First-principles data

| Formula | Symmetry | Theory | Formation energy [eV/atom] |
|---|---|---|---|
| BaV<sub>2</sub>O<sub>5</sub>(SeO<sub>3</sub>) | Pnma, #62 | r²SCAN | -2.33 |
| Y<sub>4</sub>N<sub>2</sub>S<sub>3</sub> | C2/c, #15 | r²SCAN | -2.19 |
| BaMgAu<sub>4</sub>Sn<sub>2</sub> | R-3m, #166 | r²SCAN | -0.50 |
| Cs<sub>8</sub>AmO<sub>6</sub> | R-3, #148 | r²SCAN+rVV10 | -1.61 |